First-principles data

NiFe2V3(PO4)6 (space group P1) by r2SCAN+U => field gradient Vzz (Ni) 1.20 ×10²¹ V/m², field gradient's asymmetry (Ni) 0.49, quadrupole coupling size (Ni) 4.70 MHz, highest NQR line (Ni) 2.44 MHz
GdYO2Br2 (space group P4mm) by r2SCAN+rVV10 => net magnetic moment 0.00 μB/atom